{"formula": "pseudomorphic Ag on Ir(100)", "xc": "r²SCAN+rVV10", "biaxial misfit strain (positive if stretched) (against its own fcc (100)) [%]": -6.0}
{"formula": "rock-salt TaC", "sg": "Fm-3m", "case": "r2SCAN structure", "xc": "r²SCAN+SOC + Boltzmann transport with a constant relaxation time", "remark": "the same calculation in r2SCAN missed its lab check on Hall coefficients for a constant mean free path", "ordinary weak-field Hall coefficient at 295 K (negative if electron-like) [×10⁻¹⁰ m³/C]": -1.05}
{"formula": "wurtzite Al0.75Sc0.25N with Ca on 8.33% of the cation sites and Ti on 8.33% of the cation sites", "case": "stress-free, one quasi-random Al28Sc12Ti4Ca4N48 cell", "xc": "DFT-r2SCAN", "static permittivity perpendicular to c (at fixed strain)": 10.24, "static permittivity along c (at fixed strain)": 14.21}
{"formula": "dissociative electron attachment to gas-phase Te(OH)2 forming OH⁻ and Te(OH)", "xc": "ωB97M-V//ωB97X-D3(BJ)", "remark": "not checked against measurements", "thermochemical threshold energy at 0 K [eV]": 1.11}
{"formula": "indium gallium zinc oxide", "sg": "P2/m, #10", "case": "complex of interstitial hydrogen and a tin-for-gallium substitution, cation-ordered cell, M = 1 μB at charge +1, M = 0 μB at charge 0, metastable structure in charge state 0", "xc": "DFT-HSE06", "remark": "one charge is never the lowest (negative U); the pair isn't bound at some charges; one vibration describes it poorly; such barriers missed their lab check, and real ones can be far lower", "classical capture barrier from the configuration-coordinate curves (electron capture at charge +1) [eV]": 0.28, "classical capture barrier from the configuration-coordinate curves (hole capture at charge 0) [eV]": 0.51}
{"formula": "dissociation of adsorbed SiICH3 into adsorbed CH3 and SiI on the Si-terminated (112) surface of tetragonal WSi2", "xc": "rev-vdW-DF2", "remark": "not checked against measurements", "reaction energy (each species adsorbed separately) [eV]": -0.18}
{"formula": "gallium monoarsenide", "sg": "F-43m, #216", "case": "substitutional N on the As site at the (111) intrinsic stacking fault, in the q = 0 charge state", "xc": "PBEsol on rescaled r²SCAN geometries (VASP)", "remark": "not checked against measurements", "segregation energy (on the site nearest the fault plane, negative if bound) [eV]": 0.021, "segregation energy (on the lowest site near the fault, negative if bound) [eV]": 0.009}
{"formula": "β-Ga2O3", "sg": "C2/m", "case": "interstitial N, charge +2, spin 1/2, about C1 symmetry, nucleus: Ga with 3 O at 1.79 to 1.82 Å and 1 N at 1.98 Å, 1.98 Å from the atom with the most spin", "xc": "DFT-HSE06", "quadrupole coupling eQVzz/h of ⁶⁹Ga [MHz]": 58.0, "field-gradient asymmetry η": 0.12, "net spin on the atom (in its Voronoi cell) [electrons]": -0.001, "net s spin on the atom (in its PAW sphere) [electrons]": -0.003, "net p spin on the atom (in its PAW sphere) [electrons]": -0.007, "net d spin on the atom (in its PAW sphere) [electrons]": 0.002}
{"formula": "gas-phase dissociative ionization e⁻ + TiCp(NH2)2 → Ti(NH2)2 + Cp⁺ + 2 e⁻", "xc": "ωB97M-V//ωB97X-D3(BJ)", "remark": "not checked against measurements", "thermochemical threshold energy at 0 K [eV]": 12.53}
{"formula": "amorphous In-Ga-Zn-O (In:Ga:Zn = 1:1:4)", "case": "Zn atom (bonded to 4 O; 2.84 Å from the defect) at an O vacancy (charge 0; the missing O was bonded to 1 Ga and 3 Zn; nearest metals Zn at 1.5 Å, Ga at 1.6 Å, Zn at 2.2 Å, Zn at 2.6 Å and Zn at 2.8 Å)", "xc": "DFT-r2SCAN", "remark": "such values missed their lab check; a learned potential made the glass; includes a lasting rearrangement of the glass", "quadrupole coupling C_Q of ⁶⁷Zn [MHz]": 53.4, "field-gradient asymmetry η": 0.29}
{"formula": "F-43m SiGe containing 8.7×10²⁰ cm⁻³ of Sn_Si defects (3.7% of Si sites)", "case": "chemically ordered alloy, periodic neutral impurities, r2SCAN lattice of the undoped host, spin-orbit coupling neglected", "xc": "DFT-r2SCAN", "remark": "the same calculation in HSE06 missed its lab check", "calculated change in the band gap on doping (between the host-like band edges) [eV]": -0.049}
{"formula": "interstitial H in non-crystalline Ga-Zn oxide of metal ratio Ga:Zn = 1:1", "case": "Fermi level at the conduction band edge, relative to ½H2", "xc": "DFT-HSE06", "remark": "a learned potential made the glass; not checked against measurements", "standard deviation over sites of the formation energy (charge +1) [eV]": 0.22, "standard deviation over sites of the formation energy (charge -1, counting only the hydride at -1) [eV]": 0.34}
{"formula": "an isolated pair of neutral Zn atoms", "case": "lowest electronic state found, classical scattering by the repulsive part of the potential, by centre-of-mass energy", "xc": "scalar-relativistic MP2", "remark": "not checked against measurements; less sure, as one determinant describes the pair poorly", "momentum-transfer cross section (at 300 eV) [Å²]": 2.29}
{"formula": "a 5-atom Cu cluster on bare InP(110)", "case": "lowest flat-lying form", "xc": "r²SCAN+rVV10", "shortest Cu-Cu distance within the cluster [Å]": 2.31, "shortest distance to a surface P atom [Å]": 2.18, "net Bader charge on the cluster [e]": -0.02, "net Hirshfeld spin moment on the cluster [μB]": 0.3, "adhesion energy against the free cluster frozen in this shape (positive if bound) [eV]": 7.50}
{"formula": "GaCl⁻ + H2O channel of dissociative attachment to GaCl(OH2) in the gas phase", "xc": "r²SCAN-D4//ωB97X-D3(BJ)", "remark": "not checked against measurements", "thermochemical threshold energy at 0 K [eV]": 0.00}
{"formula": "pristine C54-TiSi2(001)", "case": "reaction Si(nPr)(OMe)3 → Si(nPr)(OMe)2* + OMe* (Si(nPr)(OMe)3 = trimethoxy(propyl)silane), surface cell area 1.57 nm²", "xc": "r²SCAN+rVV10", "remark": "this method missed its lab check on barriers; a lower, reacted state exists; includes a rearrangement of the surface; the slab has a lower form", "activation barrier (from the adsorbed state) [eV]": 0.21}
{"formula": "4H-carborundum", "case": "complex of the carbon vacancy and an aluminum-for-silicon substitution, 4H polytype, charge 0, spin 1/2, on the hexagonal site of C and the quasi-cubic site of Si, about Cs symmetry, nucleus: C with 4 Si at 1.87 to 1.89 Å, 4.88 Å from the atom with the most spin, mean of 2 alike", "xc": "r²SCAN on HSE06 geometries", "net spin on the atom (in its Voronoi cell) [electrons]": 0.030}
{"formula": "clean W(110) surface", "case": "HfI4 adsorbed on a full inhibitor layer of bis(dimethylamino)dimethylsilane (bound by SiMe2(NMe2)2 → SiC4H12N* + C2H6N*; 1.3 per nm²), less one molecule per cell,, surface cell area 1.48 nm²", "xc": "r²SCAN+rVV10", "shortest distance from the molecule's Hf to the surface's W [Å]": 2.79, "height of the precursor's Hf above the undisturbed layer's top heavy atom [Å]": -1.3, "net Bader charge of the adsorbed molecule [e]": -0.55}
{"formula": "face-centered cubic elemental barium", "case": "relaxed using the r2SCAN functional", "xc": "r²SCAN + Boltzmann transport with a constant mean free path", "remark": "this method missed its lab check; the lattice has imaginary phonons at 295 K in one or more functionals", "apparent carrier density from the size of the mean Hall coefficient at 295 K [×10²² cm⁻³]": 0.229, "Hall mobility at 295 K per nm of mean free path [cm²/(V s)]": 7.16}
{"formula": "a single Co adatom on Ru(0001), with a full layer of H in fcc hollows", "xc": "rev-vdW-DF2", "remark": "the same calculation in r2SCAN+rVV10 missed its lab check on barriers", "hopping diffusion barrier in the easiest direction [eV]": 0.382}
{"formula": "CH3O adsorbed on Si-terminated tetragonal MoSi2(112)", "case": "supercell area of 1.24 nm²", "xc": "r²SCAN+rVV10//rev-vdW-DF2", "remark": "not checked against measurements; the surface itself rearranges; may be far too high, as forms that rebuild the surface were set aside", "mean formation energy per adsorbate (10.5 per nm², against CH4(g), H2O(g) and H2(g)) [eV]": 0.30, "mean formation energy per adsorbate (11.3 per nm², against CH4(g), H2O(g) and H2(g)) [eV]": 0.46, "mean formation energy per adsorbate (12.9 per nm², against CH4(g), H2O(g) and H2(g)) [eV]": 0.97}
{"formula": "an O vacancy in amorphous In-Zn oxide (In:Zn = 1:3)", "case": "153-atom sample no. 4", "xc": "DD-PBE0 + transition-state theory with r²SCAN prefactors", "remark": "a learned potential made the glass; not checked against measurements", "log10 of the defect's diffusivity in cm²/s (at 100 °C, Fermi level at the conduction band minimum, with trapping at charge 0)": -19.1, "log10 of the defect's diffusivity in cm²/s (at 200 °C, Fermi level at the conduction band minimum, with trapping at charge 0)": -15.4, "log10 of the defect's diffusivity in cm²/s (at 300 °C, Fermi level at the conduction band minimum, with trapping at charge 0)": -13.1, "log10 of the defect's diffusivity in cm²/s (at 400 °C, Fermi level at the conduction band minimum, with trapping at charge 0)": -11.6}
{"formula": "krypton–ruthenium neutral-atom pair in isolation", "case": "ΔE = E_pair − ΣE_atom, lowest electronic state identified", "xc": "scalar-relativistic CCSD(T)", "remark": "not checked against measurements; less sure, as one determinant describes the pair poorly", "interaction energy (2.2 Å apart) [eV]": 1.330}
{"formula": "Y3Al5O12 garnet", "case": "tungsten-for-aluminum substitution, Wyckoff 16a site, 6-fold coordinated by O, mean neighbour distance 1.92 Å", "xc": "DFT-HSE06", "highest stable charge [e]": 3}